Calculated properties

| crystal | symmetry | case | theory | remark | surface energy [J/m2] |
|---|---|---|---|---|---|
| (11-20)-oriented GePbCSn surface | #156 | 6.1 Å thick film | LDA | doubtful: it includes the strain energy of another functional's geometry | 0.12 |
| (11-20)-oriented MgZnO2 surface | #156 | 6.5 Å thick film | MACE-MPA-0 (machine-learned potential) | - | 1.13 |